Calculated properties

Compound & Symmetry & Case & Theory & Remark & Result \\
\hline
FeCu2Au & R-3m & on the lattice of FePd2Au & optPBE-vdW & - & D(E) averaged from about 0.2 eV below to about 0.2 eV above EF 0.715 states/eV per atom; avg. Fermi velocity vF 4.137 10⁵ m/s; spin polarization P close to the Fermi level -54.37 %; max. atomic spin moment ms 2.864 Bohr magnetons \\
Pd₂Ge & P6₃/mmc & - & r2SCAN & - & D(E) averaged from about 0.2 eV below to about 0.2 eV above EF 0.483 states/eV per atom \\
Co₄W₂Nb & I4mm & fixed NbW₂Mo₄ cell & LDA & - & D(E) averaged from about 0.2 eV below to about 0.2 eV above EF 2.142 states/eV per atom; spin polarization P close to the Fermi level -40.51 %; max. atomic spin moment ms 1.842 Bohr magnetons \\
Cu₃Rh₂Mo₃ & R32 & - & r2SCAN-L & - & D(E) averaged from about 0.2 eV below to about 0.2 eV above EF 0.767 states/eV per atom \\
Ru₂GdKO₆ & P4/mmm & fixed KLaRu₂O₆ cell & PBEsol & - & D(E) averaged from about 0.2 eV below to about 0.2 eV above EF 0.701 states/eV per atom; spin polarization P close to the Fermi level 12.32 % \\
Pt₃NiTe₄ & Fmmm & +3% (001) biaxial strain & r2SCAN & - & D(E) averaged from about 0.2 eV below to about 0.2 eV above EF 0.140 states/eV per atom; E_strain 14.04 meV/atom; mean in-plane stress σ∥ (positive = tensile) 2.938 GPa \\
Ni₆VTa & Pmm2 & +1.2% (010) biaxial strain & SOGGA & - & D(E) averaged from about 0.2 eV below to about 0.2 eV above EF 0.755 states/eV per atom; E_strain 4.445 meV/atom; mean in-plane stress σ∥ (positive = tensile) 5.300 GPa \\
AlGaPd₂Sr & I-4m2 & - & HSE06 & - & D(E) averaged from about 0.2 eV below to about 0.2 eV above EF 0.409 states/eV per atom \\
CoRh₄Ti₅ & P4/mmm & - & rMS-RPBEl & - & D(E) averaged from about 0.2 eV below to about 0.2 eV above EF 0.967 states/eV per atom; spin polarization P close to the Fermi level 2.90 % \\
Pt2In3 & P-3m1 & - & SCAN & - & D(E) averaged from about 0.2 eV below to about 0.2 eV above EF 0.208 states/eV per atom \\
CoAg2AuIn2 & P3m1 & on the lattice of CoAg2CuIn2 & PBEsol & - & D(E) averaged from about 0.2 eV below to about 0.2 eV above EF 0.640 states/eV per atom; spin polarization P close to the Fermi level -46.75 %; max. atomic spin moment ms 0.743 Bohr magnetons \\
AgRu₅Ta₄ & C2/m & - & r2SCAN & - & D(E) averaged from about 0.2 eV below to about 0.2 eV above EF 0.530 states/eV per atom \\
PoSe₃ & Im-3m & +1.5% (001) biaxial strain & r2SCAN & - & D(E) averaged from about 0.2 eV below to about 0.2 eV above EF 0.583 states/eV per atom; avg. Fermi velocity vF 12.38 10⁵ m/s; mean in-plane stress σ∥ (positive = tensile) 1.844 GPa \\
GaRhZr & P-6m2 & - & r2SCAN & - & D(E) averaged from about 0.2 eV below to about 0.2 eV above EF 0.631 states/eV per atom; avg. Fermi velocity vF 4.803 10⁵ m/s; Hill-averaged shear modulus GH 49.67 GPa; isotropic Young's modulus in the Voigt–Reuss–Hill (VRH) scheme 134.9 GPa; energy difference ΔE with respect to the P-62m phase 103.9 meV/atom; isotropic Poisson ratio (VRH) 0.358 \\
FeY₂O₄ & I4/mmm & at p = 2 GPa & PBEsol & - & D(E) averaged from about 0.2 eV below to about 0.2 eV above EF 0.276 states/eV per atom; spin polarization P close to the Fermi level -65.33 %; max. atomic spin moment ms 2.246 Bohr magnetons \\
Ta5VPt2 & P-4m2 & - & PBEsol & - & D(E) averaged from about 0.2 eV below to about 0.2 eV above EF 1.204 states/eV per atom; spin polarization P close to the Fermi level 11.20 %; max. atomic spin moment ms 0.495 Bohr magnetons \\
Sn₃GaIr₄La₂ & P-4m2 & - & PBEsol & - & D(E) averaged from about 0.2 eV below to about 0.2 eV above EF 0.660 states/eV per atom \\
Al₂NbV₃N₂ & P3m1 & - & LDA & - & D(E) averaged from about 0.2 eV below to about 0.2 eV above EF 0.590 states/eV per atom \\
Ni₃CoPtFe₅ & P4mm & +1.6% (001) biaxial strain & MGGAC & - & D(E) averaged from about 0.2 eV below to about 0.2 eV above EF 0.644 states/eV per atom; spin polarization P close to the Fermi level -61.38 %; max. atomic spin moment ms 3.089 Bohr magnetons \\
RhLa₃Se₂ & I4/mmm & - & HSE06 & - & D(E) averaged from about 0.2 eV below to about 0.2 eV above EF 0.544 states/eV per atom; Hill-averaged shear modulus GH 31.84 GPa; isotropic Young's modulus in the Voigt–Reuss–Hill (VRH) scheme 82.18 GPa; elastic constant C11 89.94 GPa; elastic constant C12 59.67 GPa; elastic constant C13 33.39 GPa \\
Au₃Ta & Pmmn & - & r2SCAN+rVV10 & - & D(E) averaged from about 0.2 eV below to about 0.2 eV above EF 0.306 states/eV per atom \\
Al₆NiCoPt₂ & Pm & +1.5% (001) biaxial strain & r2SCAN-L & - & D(E) averaged from about 0.2 eV below to about 0.2 eV above EF 0.320 states/eV per atom \\
Ta₂HfS₂Se₄ & P3m1 & - & rev-vdW-DF2 & - & D(E) averaged from about 0.2 eV below to about 0.2 eV above EF 0.627 states/eV per atom \\
NiCoCeAs₂ & P4/nmm & - & r2SCAN & doubtful & D(E) averaged from about 0.2 eV below to about 0.2 eV above EF 0.646 states/eV per atom \\